Computed values

Q: What does HSE06 hybrid DFT give for N on O's site in monoclinic ZrO2 [P21/c] (charge +2, spin 1/2, on the O site with 3 Zr at a mean 2.09 Å, about C1 symmetry, nucleus: Zr with 6 O at 2.06 to 2.27 Å and 1 N at 2.26 Å, 2.26 Å from the atom with the most spin) (remark: the isotropic part lacks core polarization)?
A: The axial hyperfine parameter b of ⁹¹Zr (defined by A∥ = a + 2b) is 0.69 MHz.